Relaxed structures from a DFT study of SiHCl3 adsorbed on bare Pt(111)

They can include metastable forms and reference structures, such as a clean host or a free molecule. Learned potentials proposed many of the starting structures, and made any amorphous part.

A slab (Cl3HPt64Si), relaxed in r2SCAN+rVV10 with the first 32 atoms held:
69
Lattice="11.1024 0 0 -5.5512 9.615 0 0 0 28" pbc="T T F"
Pt 0 1.603 5
Pt 2.776 1.603 5
Pt 5.551 1.603 5
Pt 8.327 1.603 5
Pt -1.388 4.006 5
Pt 1.388 4.006 5
Pt 4.163 4.006 5
Pt 6.939 4.006 5
Pt -2.776 6.41 5
Pt 0 6.41 5
Pt 2.776 6.41 5
Pt 5.551 6.41 5
Pt -4.163 8.814 5
Pt -1.388 8.814 5
Pt 1.388 8.814 5
Pt 4.163 8.814 5
Pt 1.388 0.801 7.266
Pt 4.163 0.801 7.266
Pt 6.939 0.801 7.266
Pt 9.715 0.801 7.266
Pt 0 3.205 7.266
Pt 2.776 3.205 7.266
Pt 5.551 3.205 7.266
Pt 8.327 3.205 7.266
Pt -1.388 5.609 7.266
Pt 1.388 5.609 7.266
Pt 4.163 5.609 7.266
Pt 6.939 5.609 7.266
Pt -2.776 8.012 7.266
Pt 0 8.012 7.266
Pt 2.776 8.012 7.266
Pt 5.551 8.012 7.266
Pt 1.388 2.409 9.516
Pt 4.159 2.399 9.501
Pt 6.935 2.397 9.503
Pt 9.71 2.395 9.504
Pt 0.003 4.799 9.518
Pt 2.77 4.812 9.535
Pt 5.548 4.815 9.51
Pt 8.323 4.805 9.5
Pt -1.388 7.207 9.496
Pt 1.399 7.201 9.531
Pt 6.925 7.209 9.521
Pt -2.795 9.602 9.509
Pt -0.002 9.605 9.501
Pt 2.784 9.602 9.517
Pt 5.544 9.599 9.52
Pt 4.147 7.196 9.554
Pt -0.017 1.604 11.785
Pt 2.785 1.579 11.788
Pt 5.548 1.591 11.791
Pt 8.313 1.594 11.793
Pt -1.412 3.99 11.786
Pt 1.373 3.967 11.829
Pt 4.178 3.969 11.782
Pt 6.937 3.987 11.789
Pt -2.763 6.385 11.785
Pt -0.033 6.419 11.781
Pt 5.56 6.356 11.832
Pt -4.13 8.825 11.839
Pt -1.394 8.806 11.79
Pt 1.366 8.822 11.792
Pt 4.125 8.832 11.843
Pt 2.75 6.393 11.92
H 5.563 8.029 12.682
Si 2.534 6.113 14.134
Cl 1.517 4.299 14.516
Cl 1.421 7.55 15.083
Cl 4.292 5.946 15.173

A slab (Cl3HPt64Si), relaxed in r2SCAN+rVV10 with the first 32 atoms held:
69
Lattice="11.1024 0 0 -5.5512 9.615 0 0 0 28" pbc="T T F"
Pt 0 1.603 5
Pt 2.776 1.603 5
Pt 5.551 1.603 5
Pt 8.327 1.603 5
Pt -1.388 4.006 5
Pt 1.388 4.006 5
Pt 4.163 4.006 5
Pt 6.939 4.006 5
Pt -2.776 6.41 5
Pt 0 6.41 5
Pt 2.776 6.41 5
Pt 5.551 6.41 5
Pt -4.163 8.814 5
Pt -1.388 8.814 5
Pt 1.388 8.814 5
Pt 4.163 8.814 5
Pt 1.388 0.801 7.266
Pt 4.163 0.801 7.266
Pt 6.939 0.801 7.266
Pt 9.715 0.801 7.266
Pt 0 3.205 7.266
Pt 2.776 3.205 7.266
Pt 5.551 3.205 7.266
Pt 8.327 3.205 7.266
Pt -1.388 5.609 7.266
Pt 1.388 5.609 7.266
Pt 4.163 5.609 7.266
Pt 6.939 5.609 7.266
Pt -2.776 8.012 7.266
Pt 0 8.012 7.266
Pt 2.776 8.012 7.266
Pt 5.551 8.012 7.266
Pt -1.382 2.398 9.497
Pt 1.404 2.389 9.505
Pt 4.166 2.394 9.525
Pt 6.932 2.392 9.507
Pt -2.772 4.808 9.501
Pt 0 4.814 9.509
Pt 2.778 4.804 9.504
Pt 5.555 4.806 9.502
Pt -4.158 7.213 9.502
Pt -1.379 7.223 9.545
Pt 1.383 7.207 9.521
Pt 4.167 7.215 9.502
Pt -5.54 9.614 9.501
Pt 2.772 9.612 9.497
Pt -2.749 9.6 9.561
Pt -0.016 9.605 9.561
Pt 0 1.599 11.791
Pt 2.733 1.632 11.837
Pt 5.605 1.638 11.832
Pt 8.34 1.6 11.79
Pt -1.393 3.978 11.781
Pt 1.396 3.997 11.779
Pt 4.174 4.029 11.785
Pt 6.949 4.009 11.787
Pt -2.793 6.379 11.788
Pt 0.028 6.368 11.83
Pt 2.805 6.406 11.786
Pt 5.556 6.406 11.789
Pt -4.194 8.806 11.787
Pt 1.441 8.821 11.788
Pt 4.172 8.813 11.791
Pt -1.383 8.753 12
H 4.155 0.962 12.68
Si -1.278 8.189 14.18
Cl -0.118 6.45 14.476
Cl -3.075 7.776 15.073
Cl -0.354 9.599 15.339

A slab (Cl3HPt64Si), relaxed in r2SCAN+rVV10 with the first 32 atoms held:
69
Lattice="11.1024 0 0 -5.5512 9.615 0 0 0 28" pbc="T T F"
Pt 0 1.603 5
Pt 2.776 1.603 5
Pt 5.551 1.603 5
Pt 8.327 1.603 5
Pt -1.388 4.006 5
Pt 1.388 4.006 5
Pt 4.163 4.006 5
Pt 6.939 4.006 5
Pt -2.776 6.41 5
Pt 0 6.41 5
Pt 2.776 6.41 5
Pt 5.551 6.41 5
Pt -4.163 8.814 5
Pt -1.388 8.814 5
Pt 1.388 8.814 5
Pt 4.163 8.814 5
Pt 1.388 0.801 7.266
Pt 4.163 0.801 7.266
Pt 6.939 0.801 7.266
Pt 9.715 0.801 7.266
Pt 0 3.205 7.266
Pt 2.776 3.205 7.266
Pt 5.551 3.205 7.266
Pt 8.327 3.205 7.266
Pt -1.388 5.609 7.266
Pt 1.388 5.609 7.266
Pt 4.163 5.609 7.266
Pt 6.939 5.609 7.266
Pt -2.776 8.012 7.266
Pt 0 8.012 7.266
Pt 2.776 8.012 7.266
Pt 5.551 8.012 7.266
Pt 8.331 0.008 9.498
Pt -1.39 2.414 9.501
Pt 1.385 2.405 9.502
Pt 4.167 2.408 9.504
Pt 6.946 2.425 9.505
Pt -0.002 4.811 9.501
Pt 2.777 4.813 9.503
Pt 5.56 4.814 9.524
Pt -1.401 7.213 9.545
Pt 1.387 7.214 9.501
Pt 4.178 7.212 9.507
Pt -5.545 9.613 9.498
Pt -2.767 9.613 9.52
Pt -0.004 9.612 9.508
Pt -2.775 4.838 9.56
Pt -4.145 7.203 9.561
Pt 0 1.61 11.791
Pt 2.769 1.629 11.786
Pt 5.559 1.614 11.78
Pt 8.333 1.605 11.791
Pt -1.362 3.985 11.786
Pt 1.392 4.012 11.789
Pt 4.142 4.004 11.785
Pt 6.938 3.955 11.836
Pt 0.039 6.411 11.787
Pt 2.771 6.418 11.788
Pt 5.497 6.44 11.832
Pt 1.418 8.824 11.782
Pt 4.163 8.826 11.79
Pt -4.191 8.856 11.788
Pt -1.361 8.859 11.828
Pt -2.722 6.446 12
H 6.809 5.523 12.677
Si -2.285 6.813 14.181
Cl -1.372 8.69 14.491
Cl -1.017 5.463 15.06
Cl -3.967 6.884 15.344

A slab (Cl3HPt64Si), relaxed in r2SCAN+rVV10 with the first 32 atoms held:
69
Lattice="11.1024 0 0 -5.5512 9.615 0 0 0 28" pbc="T T F"
Pt 0 1.603 5
Pt 2.776 1.603 5
Pt 5.551 1.603 5
Pt 8.327 1.603 5
Pt -1.388 4.006 5
Pt 1.388 4.006 5
Pt 4.163 4.006 5
Pt 6.939 4.006 5
Pt -2.776 6.41 5
Pt 0 6.41 5
Pt 2.776 6.41 5
Pt 5.551 6.41 5
Pt -4.163 8.814 5
Pt -1.388 8.814 5
Pt 1.388 8.814 5
Pt 4.163 8.814 5
Pt 1.388 0.801 7.266
Pt 4.163 0.801 7.266
Pt 6.939 0.801 7.266
Pt 9.715 0.801 7.266
Pt 0 3.205 7.266
Pt 2.776 3.205 7.266
Pt 5.551 3.205 7.266
Pt 8.327 3.205 7.266
Pt -1.388 5.609 7.266
Pt 1.388 5.609 7.266
Pt 4.163 5.609 7.266
Pt 6.939 5.609 7.266
Pt -2.776 8.012 7.266
Pt 0 8.012 7.266
Pt 2.776 8.012 7.266
Pt 5.551 8.012 7.266
Pt 1.382 2.396 9.498
Pt 4.17 2.39 9.507
Pt 6.937 2.393 9.524
Pt 9.7 2.387 9.506
Pt 0 4.812 9.508
Pt 2.772 4.806 9.501
Pt 5.547 4.804 9.502
Pt 8.325 4.802 9.504
Pt -1.382 7.205 9.52
Pt 1.38 7.222 9.545
Pt 4.159 7.211 9.502
Pt 6.936 7.212 9.503
Pt -2.772 9.61 9.498
Pt 5.541 9.612 9.501
Pt 0.016 9.603 9.56
Pt 2.749 9.599 9.561
Pt 0.001 1.595 11.791
Pt 2.764 1.596 11.79
Pt 5.498 1.634 11.831
Pt 8.371 1.629 11.836
Pt -1.394 3.994 11.78
Pt 1.394 3.975 11.782
Pt 4.154 4.006 11.788
Pt 6.93 4.025 11.785
Pt -2.803 6.402 11.787
Pt -0.025 6.363 11.827
Pt 2.794 6.376 11.787
Pt 5.548 6.403 11.79
Pt -4.171 8.809 11.791
Pt -1.439 8.816 11.789
Pt 4.194 8.801 11.788
Pt 1.382 8.748 12
H 6.949 0.956 12.676
Si 1.261 8.198 14.183
Cl 0.136 6.441 14.492
Cl 3.064 7.837 15.088
Cl 0.298 9.602 15.319

A slab (Cl3HPt64Si), relaxed in r2SCAN+rVV10 with the first 32 atoms held:
69
Lattice="11.1024 0 0 -5.5512 9.615 0 0 0 28" pbc="T T F"
Pt 0 1.603 5
Pt 2.776 1.603 5
Pt 5.551 1.603 5
Pt 8.327 1.603 5
Pt -1.388 4.006 5
Pt 1.388 4.006 5
Pt 4.163 4.006 5
Pt 6.939 4.006 5
Pt -2.776 6.41 5
Pt 0 6.41 5
Pt 2.776 6.41 5
Pt 5.551 6.41 5
Pt -4.163 8.814 5
Pt -1.388 8.814 5
Pt 1.388 8.814 5
Pt 4.163 8.814 5
Pt 1.388 0.801 7.266
Pt 4.163 0.801 7.266
Pt 6.939 0.801 7.266
Pt 9.715 0.801 7.266
Pt 0 3.205 7.266
Pt 2.776 3.205 7.266
Pt 5.551 3.205 7.266
Pt 8.327 3.205 7.266
Pt -1.388 5.609 7.266
Pt 1.388 5.609 7.266
Pt 4.163 5.609 7.266
Pt 6.939 5.609 7.266
Pt -2.776 8.012 7.266
Pt 0 8.012 7.266
Pt 2.776 8.012 7.266
Pt 5.551 8.012 7.266
Pt -1.371 2.388 9.506
Pt 1.392 2.395 9.519
Pt 4.16 2.395 9.507
Pt 6.947 2.394 9.498
Pt -2.772 4.807 9.493
Pt 0.002 4.803 9.499
Pt 2.782 4.806 9.504
Pt 5.559 4.807 9.499
Pt -4.159 7.225 9.535
Pt -1.383 7.216 9.517
Pt 1.395 7.212 9.508
Pt 4.17 7.212 9.508
Pt -0.008 9.608 9.516
Pt 2.791 9.612 9.501
Pt -5.517 9.6 9.567
Pt -2.781 9.603 9.559
Pt -0.04 1.635 11.829
Pt 5.575 1.616 11.79
Pt 8.333 1.599 11.792
Pt 2.83 1.652 11.82
Pt -1.384 4.009 11.783
Pt 1.399 4.034 11.783
Pt 4.181 4.014 11.788
Pt 6.95 3.991 11.783
Pt -2.761 6.364 11.785
Pt 0.025 6.395 11.786
Pt 2.787 6.407 11.797
Pt 5.543 6.379 11.79
Pt -1.326 8.811 11.829
Pt 1.413 8.812 11.792
Pt 4.141 8.805 11.799
Pt -4.162 8.737 11.995
H 1.396 0.956 12.654
Si -3.729 8.315 14.171
Cl -1.685 8.682 14.535
Cl 7.035 6.432 14.916
Cl -4.722 9.592 15.423

A slab (Cl3HPt64Si), relaxed in r2SCAN+rVV10 with the first 32 atoms held:
69
Lattice="11.1024 0 0 -5.5512 9.615 0 0 0 28" pbc="T T F"
Pt 0 1.603 5
Pt 2.776 1.603 5
Pt 5.551 1.603 5
Pt 8.327 1.603 5
Pt -1.388 4.006 5
Pt 1.388 4.006 5
Pt 4.163 4.006 5
Pt 6.939 4.006 5
Pt -2.776 6.41 5
Pt 0 6.41 5
Pt 2.776 6.41 5
Pt 5.551 6.41 5
Pt -4.163 8.814 5
Pt -1.388 8.814 5
Pt 1.388 8.814 5
Pt 4.163 8.814 5
Pt 1.388 0.801 7.266
Pt 4.163 0.801 7.266
Pt 6.939 0.801 7.266
Pt 9.715 0.801 7.266
Pt 0 3.205 7.266
Pt 2.776 3.205 7.266
Pt 5.551 3.205 7.266
Pt 8.327 3.205 7.266
Pt -1.388 5.609 7.266
Pt 1.388 5.609 7.266
Pt 4.163 5.609 7.266
Pt 6.939 5.609 7.266
Pt -2.776 8.012 7.266
Pt 0 8.012 7.266
Pt 2.776 8.012 7.266
Pt 5.551 8.012 7.266
Pt 5.55 0 9.509
Pt 8.328 0 9.509
Pt -1.387 2.402 9.509
Pt 1.388 2.405 9.508
Pt 4.163 2.402 9.509
Pt 6.939 2.404 9.51
Pt -2.776 4.808 9.509
Pt 0.001 4.808 9.513
Pt 2.775 4.808 9.514
Pt 5.552 4.808 9.508
Pt -4.163 7.213 9.507
Pt -1.387 7.211 9.508
Pt 1.388 7.21 9.514
Pt 4.163 7.211 9.509
Pt -5.549 9.614 9.507
Pt -2.777 9.614 9.507
Pt -0.003 1.598 11.788
Pt 2.779 1.598 11.788
Pt 5.553 1.603 11.793
Pt 8.326 1.603 11.793
Pt -1.396 4.001 11.79
Pt 1.388 3.998 11.796
Pt 4.172 4.001 11.79
Pt 6.939 4.005 11.793
Pt -2.781 6.409 11.788
Pt -0.006 6.413 11.796
Pt 2.782 6.413 11.796
Pt 5.557 6.409 11.788
Pt -4.163 8.813 11.791
Pt -1.389 8.819 11.788
Pt 1.388 8.823 11.79
Pt 4.165 8.819 11.788
Cl 1.386 3.688 14.901
Cl -0.272 6.575 14.901
Cl 3.056 6.567 14.903
Si 1.39 5.61 15.569
H 1.388 5.609 17.035

A slab (Cl3HPt64Si), relaxed in r2SCAN+rVV10 with the first 32 atoms held:
69
Lattice="11.1024 0 0 -5.5512 9.615 0 0 0 28" pbc="T T F"
Pt 0 1.603 5
Pt 2.776 1.603 5
Pt 5.551 1.603 5
Pt 8.327 1.603 5
Pt -1.388 4.006 5
Pt 1.388 4.006 5
Pt 4.163 4.006 5
Pt 6.939 4.006 5
Pt -2.776 6.41 5
Pt 0 6.41 5
Pt 2.776 6.41 5
Pt 5.551 6.41 5
Pt -4.163 8.814 5
Pt -1.388 8.814 5
Pt 1.388 8.814 5
Pt 4.163 8.814 5
Pt 1.388 0.801 7.266
Pt 4.163 0.801 7.266
Pt 6.939 0.801 7.266
Pt 9.715 0.801 7.266
Pt 0 3.205 7.266
Pt 2.776 3.205 7.266
Pt 5.551 3.205 7.266
Pt 8.327 3.205 7.266
Pt -1.388 5.609 7.266
Pt 1.388 5.609 7.266
Pt 4.163 5.609 7.266
Pt 6.939 5.609 7.266
Pt -2.776 8.012 7.266
Pt 0 8.012 7.266
Pt 2.776 8.012 7.266
Pt 5.551 8.012 7.266
Pt 1.386 2.406 9.496
Pt 4.156 2.406 9.501
Pt 6.934 2.404 9.503
Pt 9.713 2.401 9.5
Pt -0.004 4.815 9.519
Pt 2.775 4.822 9.531
Pt 5.546 4.821 9.516
Pt 8.319 4.809 9.504
Pt -1.381 7.208 9.517
Pt 1.391 7.205 9.536
Pt 6.924 7.213 9.52
Pt -2.794 9.605 9.509
Pt -0.004 9.614 9.501
Pt 2.783 9.609 9.51
Pt 5.545 9.604 9.521
Pt 4.144 7.205 9.554
Pt -0.011 1.627 11.785
Pt 2.77 1.602 11.79
Pt 5.544 1.607 11.791
Pt 8.313 1.611 11.789
Pt -1.41 3.994 11.785
Pt 1.383 3.973 11.781
Pt 4.164 3.984 11.791
Pt 6.929 3.999 11.793
Pt -2.779 6.395 11.785
Pt -0.038 6.418 11.831
Pt 5.551 6.368 11.843
Pt -4.133 8.838 11.839
Pt -1.4 8.835 11.789
Pt 1.367 8.846 11.782
Pt 4.126 8.849 11.832
Pt 2.752 6.397 11.919
H 5.575 8.015 12.682
Si 2.398 6.348 14.132
Cl 0.315 6.37 14.506
Cl 3.085 4.668 15.085
Cl 3.124 7.955 15.175

A slab (Cl3HPt64Si), relaxed in r2SCAN+rVV10 with the first 32 atoms held:
69
Lattice="11.1024 0 0 -5.5512 9.615 0 0 0 28" pbc="T T F"
Pt 0 1.603 5
Pt 2.776 1.603 5
Pt 5.551 1.603 5
Pt 8.327 1.603 5
Pt -1.388 4.006 5
Pt 1.388 4.006 5
Pt 4.163 4.006 5
Pt 6.939 4.006 5
Pt -2.776 6.41 5
Pt 0 6.41 5
Pt 2.776 6.41 5
Pt 5.551 6.41 5
Pt -4.163 8.814 5
Pt -1.388 8.814 5
Pt 1.388 8.814 5
Pt 4.163 8.814 5
Pt 1.388 0.801 7.266
Pt 4.163 0.801 7.266
Pt 6.939 0.801 7.266
Pt 9.715 0.801 7.266
Pt 0 3.205 7.266
Pt 2.776 3.205 7.266
Pt 5.551 3.205 7.266
Pt 8.327 3.205 7.266
Pt -1.388 5.609 7.266
Pt 1.388 5.609 7.266
Pt 4.163 5.609 7.266
Pt 6.939 5.609 7.266
Pt -2.776 8.012 7.266
Pt 0 8.012 7.266
Pt 2.776 8.012 7.266
Pt 5.551 8.012 7.266
Pt -1.389 2.41 9.516
Pt 1.391 2.396 9.504
Pt 4.166 2.398 9.503
Pt 6.942 2.4 9.501
Pt -2.772 4.813 9.535
Pt -0.005 4.8 9.518
Pt 2.778 4.806 9.501
Pt 5.552 4.816 9.51
Pt -1.401 7.202 9.532
Pt 1.386 7.208 9.496
Pt 4.176 7.21 9.521
Pt -2.785 9.603 9.517
Pt 0.001 9.606 9.501
Pt 2.793 9.603 9.509
Pt 5.557 9.6 9.52
Pt -4.148 7.197 9.554
Pt 0.014 1.606 11.785
Pt 2.787 1.596 11.793
Pt 5.551 1.593 11.791
Pt 8.315 1.581 11.788
Pt -1.376 3.969 11.829
Pt 1.409 3.992 11.786
Pt 4.162 3.989 11.789
Pt 6.922 3.971 11.782
Pt 0.03 6.421 11.782
Pt 2.76 6.387 11.785
Pt 5.539 6.358 11.832
Pt -4.128 8.833 11.843
Pt -1.369 8.824 11.792
Pt 1.391 8.808 11.79
Pt 4.127 8.827 11.839
Pt -2.752 6.394 11.92
H 5.536 8.031 12.682
Si -2.536 6.112 14.134
Cl -1.518 4.298 14.515
Cl -1.424 7.547 15.087
Cl 6.81 5.943 15.174

A slab (Cl3HPt64Si), relaxed in rev-vdW-DF2 with the first 32 atoms held:
69
Lattice="11.1835 0 0 -5.5917 9.6852 0 0 0 28.2044" pbc="T T F"
Pt 0 1.615 5.037
Pt 2.796 1.615 5.037
Pt 5.591 1.615 5.037
Pt 8.388 1.615 5.037
Pt -1.398 4.035 5.037
Pt 1.398 4.035 5.037
Pt 4.193 4.035 5.037
Pt 6.99 4.035 5.037
Pt -2.796 6.457 5.037
Pt 0 6.457 5.037
Pt 2.796 6.457 5.037
Pt 5.592 6.457 5.037
Pt -4.193 8.878 5.037
Pt -1.398 8.878 5.037
Pt 1.398 8.878 5.037
Pt 4.193 8.878 5.037
Pt 1.398 0.807 7.319
Pt 4.193 0.807 7.319
Pt 6.99 0.807 7.319
Pt 9.786 0.807 7.319
Pt 0 3.228 7.319
Pt 2.796 3.228 7.319
Pt 5.592 3.228 7.319
Pt 8.388 3.228 7.319
Pt -1.398 5.65 7.319
Pt 1.398 5.65 7.319
Pt 4.193 5.65 7.319
Pt 6.99 5.65 7.319
Pt -2.796 8.07 7.319
Pt 0 8.07 7.319
Pt 2.796 8.07 7.319
Pt 5.592 8.07 7.319
Pt 0 0.001 9.576
Pt 2.797 -0.001 9.578
Pt 5.592 -0.001 9.581
Pt 8.387 -0.001 9.578
Pt -1.397 2.42 9.576
Pt 1.397 2.42 9.576
Pt 4.193 2.421 9.578
Pt 6.99 2.421 9.578
Pt -2.796 4.841 9.578
Pt 0 4.843 9.578
Pt 2.796 4.842 9.578
Pt 5.592 4.842 9.579
Pt -4.194 7.264 9.578
Pt -1.397 7.264 9.582
Pt 1.398 7.264 9.582
Pt 4.195 7.264 9.578
Pt 0 1.614 11.875
Pt 2.795 1.618 11.871
Pt 5.592 1.621 11.872
Pt 8.389 1.618 11.871
Pt -1.4 4.032 11.871
Pt 1.401 4.032 11.871
Pt 4.195 4.036 11.876
Pt 6.989 4.036 11.876
Pt -2.802 6.453 11.872
Pt 0 6.451 11.878
Pt 2.802 6.453 11.872
Pt 5.592 6.456 11.876
Pt -4.198 8.877 11.872
Pt -1.403 8.88 11.878
Pt 1.403 8.881 11.878
Pt 4.198 8.877 11.872
Cl -0.001 6.138 15.081
Cl -1.674 9.037 15.081
Cl 1.673 9.037 15.081
Si -0.001 8.071 15.757
H -0.001 8.071 17.233

A slab (Cl3HPt64Si), relaxed in vdW-DF2 with the first 32 atoms held:
69
Lattice="11.6431 0 0 -5.8215 10.0832 0 0 0 29.3636" pbc="T T F"
Pt 0 1.681 5.243
Pt 2.911 1.681 5.243
Pt 5.821 1.681 5.243
Pt 8.732 1.681 5.243
Pt -1.456 4.201 5.243
Pt 1.456 4.201 5.243
Pt 4.366 4.201 5.243
Pt 7.277 4.201 5.243
Pt -2.911 6.722 5.243
Pt 0 6.722 5.243
Pt 2.911 6.722 5.243
Pt 5.821 6.722 5.243
Pt -4.366 9.243 5.243
Pt -1.456 9.243 5.243
Pt 1.456 9.243 5.243
Pt 4.366 9.243 5.243
Pt 1.456 0.84 7.62
Pt 4.366 0.84 7.62
Pt 7.277 0.84 7.62
Pt 10.188 0.84 7.62
Pt 0 3.361 7.62
Pt 2.911 3.361 7.62
Pt 5.821 3.361 7.62
Pt 8.732 3.361 7.62
Pt -1.456 5.882 7.62
Pt 1.456 5.882 7.62
Pt 4.366 5.882 7.62
Pt 7.277 5.882 7.62
Pt -2.911 8.402 7.62
Pt 0 8.402 7.62
Pt 2.911 8.402 7.62
Pt 5.821 8.402 7.62
Pt 0 0.001 9.971
Pt 2.909 0 9.97
Pt 5.822 0 9.971
Pt 8.734 0.001 9.97
Pt -1.454 2.52 9.971
Pt 1.454 2.52 9.97
Pt 4.365 2.521 9.971
Pt 7.278 2.521 9.971
Pt -2.911 5.04 9.971
Pt 0 5.04 9.97
Pt 2.911 5.04 9.971
Pt 5.821 5.041 9.973
Pt -4.367 7.563 9.972
Pt -1.456 7.562 9.971
Pt 1.456 7.562 9.971
Pt 4.367 7.563 9.972
Pt 0 1.68 12.374
Pt 2.91 1.683 12.371
Pt 5.822 1.687 12.37
Pt 8.734 1.683 12.371
Pt -1.458 4.198 12.371
Pt 1.458 4.198 12.371
Pt 4.367 4.201 12.374
Pt 7.276 4.201 12.374
Pt -2.917 6.718 12.37
Pt 0 6.716 12.365
Pt 2.917 6.718 12.37
Pt 5.822 6.721 12.375
Pt -4.37 9.242 12.371
Pt -1.46 9.245 12.365
Pt 1.46 9.245 12.365
Pt 4.37 9.242 12.372
Cl -0.004 6.449 15.86
Cl -1.69 9.38 15.859
Cl 1.691 9.374 15.872
Si -0.003 8.4 16.546
H -0.008 8.397 18.009

A slab (Cl3HPt64Si), relaxed in rev-vdW-DF2 with the first 32 atoms held:
69
Lattice="11.1835 0 0 -5.5917 9.6852 0 0 0 28.2044" pbc="T T F"
Pt 0 1.615 5.037
Pt 2.796 1.615 5.037
Pt 5.591 1.615 5.037
Pt 8.388 1.615 5.037
Pt -1.398 4.035 5.037
Pt 1.398 4.035 5.037
Pt 4.193 4.035 5.037
Pt 6.99 4.035 5.037
Pt -2.796 6.457 5.037
Pt 0 6.457 5.037
Pt 2.796 6.457 5.037
Pt 5.592 6.457 5.037
Pt -4.193 8.878 5.037
Pt -1.398 8.878 5.037
Pt 1.398 8.878 5.037
Pt 4.193 8.878 5.037
Pt 1.398 0.807 7.319
Pt 4.193 0.807 7.319
Pt 6.99 0.807 7.319
Pt 9.786 0.807 7.319
Pt 0 3.228 7.319
Pt 2.796 3.228 7.319
Pt 5.592 3.228 7.319
Pt 8.388 3.228 7.319
Pt -1.398 5.65 7.319
Pt 1.398 5.65 7.319
Pt 4.193 5.65 7.319
Pt 6.99 5.65 7.319
Pt -2.796 8.07 7.319
Pt 0 8.07 7.319
Pt 2.796 8.07 7.319
Pt 5.592 8.07 7.319
Pt 1.4 2.429 9.585
Pt 4.192 2.418 9.57
Pt 6.988 2.417 9.572
Pt 9.783 2.415 9.573
Pt 0.006 4.836 9.587
Pt 2.792 4.848 9.603
Pt 8.385 4.842 9.57
Pt 5.59 4.851 9.578
Pt -1.397 7.262 9.566
Pt 1.411 7.256 9.599
Pt 4.18 7.252 9.62
Pt 6.979 7.264 9.589
Pt -2.811 9.676 9.578
Pt -0.001 9.678 9.571
Pt 2.805 9.675 9.585
Pt 5.587 9.672 9.589
Pt -0.013 1.622 11.867
Pt 2.808 1.597 11.871
Pt 5.593 1.607 11.874
Pt 8.378 1.611 11.876
Pt -1.417 4.025 11.868
Pt 1.387 4.004 11.915
Pt 4.211 4.004 11.864
Pt 6.992 4.021 11.872
Pt -2.779 6.437 11.868
Pt 5.605 6.408 11.911
Pt -0.028 6.469 11.863
Pt -4.156 8.894 11.919
Pt -1.4 8.875 11.872
Pt 1.381 8.891 11.874
Pt 4.16 8.902 11.922
Pt 2.775 6.446 11.999
H 5.607 8.091 12.773
Si 2.566 6.164 14.232
Cl 1.529 4.343 14.612
Cl 1.463 7.61 15.207
Cl 4.336 5.971 15.275

A slab (Cl3HPt64Si), relaxed in vdW-DF2 with the first 32 atoms held:
69
Lattice="11.6431 0 0 -5.8215 10.0832 0 0 0 29.3636" pbc="T T F"
Pt 0 1.681 5.243
Pt 2.911 1.681 5.243
Pt 5.821 1.681 5.243
Pt 8.732 1.681 5.243
Pt -1.456 4.201 5.243
Pt 1.456 4.201 5.243
Pt 4.366 4.201 5.243
Pt 7.277 4.201 5.243
Pt -2.911 6.722 5.243
Pt 0 6.722 5.243
Pt 2.911 6.722 5.243
Pt 5.821 6.722 5.243
Pt -4.366 9.243 5.243
Pt -1.456 9.243 5.243
Pt 1.456 9.243 5.243
Pt 4.366 9.243 5.243
Pt 1.456 0.84 7.62
Pt 4.366 0.84 7.62
Pt 7.277 0.84 7.62
Pt 10.188 0.84 7.62
Pt 0 3.361 7.62
Pt 2.911 3.361 7.62
Pt 5.821 3.361 7.62
Pt 8.732 3.361 7.62
Pt -1.456 5.882 7.62
Pt 1.456 5.882 7.62
Pt 4.366 5.882 7.62
Pt 7.277 5.882 7.62
Pt -2.911 8.402 7.62
Pt 0 8.402 7.62
Pt 2.911 8.402 7.62
Pt 5.821 8.402 7.62
Pt 1.462 2.524 9.96
Pt 4.361 2.525 9.96
Pt 7.274 2.515 9.962
Pt 10.189 2.514 9.961
Pt 0.005 5.041 9.967
Pt 8.73 5.042 9.961
Pt 2.915 5.069 10.012
Pt 5.819 5.051 9.971
Pt 1.485 7.548 10.011
Pt 4.346 7.547 10.035
Pt -1.447 7.563 9.957
Pt 7.262 7.563 9.985
Pt -2.924 10.074 9.972
Pt 0.005 10.072 9.961
Pt 2.921 10.071 9.975
Pt 5.816 10.065 9.984
Pt -0.005 1.707 12.358
Pt 2.921 1.672 12.372
Pt 5.821 1.676 12.367
Pt 8.724 1.684 12.367
Pt -1.461 4.192 12.363
Pt 1.453 4.168 12.362
Pt 4.374 4.167 12.366
Pt 7.282 4.184 12.367
Pt -2.88 6.696 12.36
Pt -0.023 6.73 12.358
Pt 5.84 6.65 12.405
Pt -1.455 9.242 12.371
Pt -4.307 9.271 12.422
Pt 1.436 9.258 12.366
Pt 4.32 9.277 12.416
Pt 2.872 6.691 12.637
H 5.841 8.454 13.153
Si 2.796 6.645 14.951
Cl 1.743 4.983 15.69
Cl 4.694 6.559 15.835
Cl 1.852 8.336 15.759
